Simulation summary

## La2Au4Ga3Sn [P-4m2, #115]
r2SCAN meta-GGA results
permittivity at 633 nm (ε1): -6.5
permittivity at 633 nm (ε2): 19

## ScMnPdPt [Pmmm, #47]
r2SCAN meta-GGA results
field gradient Vzz (Sc): 1.56 ×10²¹ V/m²
field gradient's asymmetry (Sc): 0.47
quadrupole coupling size (Sc): 8.31 MHz
highest NQR line (Sc): 1.74 MHz
field gradient Vzz (Mn): 1.92 ×10²¹ V/m²
field gradient's asymmetry (Mn): 0.79

## PdCrTiO6 [P42nm]
r2SCAN meta-GGA results
bulk modulus: 230 GPa

## Na2NiCoF8 [Cmmm, #65]
r2SCAN+U results
net moment: 0.00 μB/atom

## HfTiMo4 [F-43m]
r2SCAN meta-GGA results
interband ε2 (0.5 eV): 24
interband ε2 (0.75 eV): 23
interband ε2 (1 eV): 48
interband ε2 (1.25 eV): 49
interband ε2 (1.5 eV): 48
interband ε2 (2 eV): 41

## Sr2AlVO5 [Ima2, #46]
r2SCAN+U results
gap slope with pressure: -8.3 meV/GPa
calculated gap slope with log volume: 1.11 eV
calculated least direct gap slope with log volume: 0.93 eV
log moment slope with log volume: 0.18
hydrostatic bulk modulus: 133 GPa

## FrCuHfSe3 [P21/m, #11]
r2SCAN+rVV10 results
calculated band gap: 0.56 eV

## K3Tl3ZnF8 [R-3m]
r2SCAN meta-GGA results
energy above hull: 59 meV/atom
cohesive energy: 3.58 eV/atom
density: 5.23 g/cm³
formation energy with spin-orbit coupling: -2.388 eV/atom

## Ti4In5Al2 [P2/m]
r2SCAN meta-GGA results
bulk modulus: 90 GPa

## ZrTeS [C2/m, #12]
r2SCAN+rVV10 results
bulk modulus: 30 GPa

## WMn2P12 [C2/c, #15]
r2SCAN meta-GGA results
electron mass (along b): 0.47 m_e
electron mass (at 7° from the normal to the bc plane): 0.66 m_e
electron mass (at 7° from c): 3.1 m_e

## Ba3SrMo2O9 [P-3m1, #164]
r2SCAN+U results
energy of formation: -2.74 eV/atom